Calculated properties

Formula  System  Method  Remark  Equilibrium charge state with E<sub>F</sub> = E<sub>VBM</sub> of In<sub>0.5</sub>Ga<sub>0.5</sub>As [e]  q(E<sub>F</sub> = E<sub>CBM</sub>), In<sub>0.5</sub>Ga<sub>0.5</sub>As [e]
Ge on Ga's site with added H near the interface of Al2O3 on cation-terminated In0.5Ga0.5As(001)  3.6 Å from interface 1 into the In<sub>0.5</sub>Ga<sub>0.5</sub>As, whose upper (001) face is cation-terminated and abuts Al<sub>2</sub>O<sub>3</sub>  TASK  one site in one model; shallow levels aren't counted; the passivant doesn't stay bonded at the defect; includes a wider rearrangement of the stack  2  0.00